crystal; symmetry; system; method; calculated E_gap [eV]
Ta-Pd compound TaPd₃; No. 194; (0001) face, 11.5 Å film; GAM; 0.0